Calculated properties

[an estimate of Ce³⁺'s light (r2SCAN+U ΔSCF and a learned potential's force constants)] Cs2 Gd1 I6 Na1 (Fm-3m): estimated Ce³⁺ Stokes shift = 0.08 eV, est. emission FWHM per band (Ce³⁺ doublet, 300 K) = 111 meV
[HSE06+D3] Ag2 Ga2 S1 Se3 (C2): computed band gap Eg = 1.75 eV
[DFT-r2SCAN] Sc1 Si2 Zr2 (P4/mbm): heat of formation = -0.87 eV/atom
[r2SCAN+rVV10] Bi1 In3 Te2 (P3m1), elements: metals: minimum swap energy ΔE_swap over pairs of unlike atoms = -0.32 eV